## P on the W site at the (112)[1-10] symmetric tilt grain boundary in C11b WSi2, one solute atom per 0.82 nm²
PBEsol results
remark: not checked against measurements; the solute relaxes over 1 Å off that site
segregation energy at the most stable site, relative to a substitutional site in bulk WSi2 (negative = favorable segregation): -2.29 eV